Computed values

- ZnGa₄P₄S in R3m: PET-MAD-S 1.6 (machine-learned potential) second-order elastic constant C44 40.61 GPa, Poisson's ratio (Hill) 0.247, polycrystalline P-wave velocity 5.791 km/s, polycrystalline shear wave velocity 3.357 km/s, Debye characteristic temperature from elastic data 407.8 K